DFT results

orthorhombic hafnium titanium nitride (Hf$_{2}$Ti$_{3}$N$_{5}$) (space group Immm) (biaxial ε$_{∥}$ = +3%, (010) plane) was studied in PBEsol, where its volume equals 10.7 Å³ per atom. Within PBEsol, monoclinic intermetallic TaNbW$_{2}$ (space group P2/m) (biaxial ε$_{∥}$ = -2%, (001) plane) is found to have a near-Fermi-level density of states (DOS, window half-width ≈ 0.2 eV) of 0.641 states/eV per atom, a strain energy of 13.55 meV/atom and an average in-plane stress (tensile positive) of -6.682 GPa. Within RPBE, a freestanding sheet of GeSe (remark: doubtful: it relaxed to a cell whose proportions differ from the given one's by over 8%) is found to have a lowest zone-center optical phonon frequency (negative if imaginary) of 69.25 1/cm. Within PBEsol, monoclinic titanium nickel telluride (TiNiTe$_{4}$) (space group P2/m) is found to have a near-Fermi-level density of states (DOS, window half-width ≈ 0.2 eV) of 0.690 states/eV per atom. Within PBEsol, tetragonal titanium nickel silicide (Ti$_{2}$NiSi$_{6}$) (space group I4/mmm) is found to have a volume of 15.0 Å³ per atom. cubic copper oxide (CuO$_{2}$) (space group Fd$\bar{3}$m) was studied in PBE+U, where its near-Fermi-level density of states (DOS, window half-width ≈ 0.4 eV) equals 0.771 states/eV per atom, its spin polarization near E$_{F}$ equals 72.08 % and its max. atomic spin moment m$_{s}$ equals 0.463 Bohr magnetons. rhombohedral indium gallium oxide (In$_{3}$GaO$_{6}$) (space group R3) (biaxial ε$_{∥}$ = +0.75%, (0001) plane) was studied in HSE06@PBE, where its calculated E$_{g}$^dir equals 2.979 eV. monoclinic Ge$_{3}$Hf$_{3}$N$_{8}$ (space group C2) was studied in PET-OMat-S (machine-learned potential), where its bulk modulus K equals 121 GPa.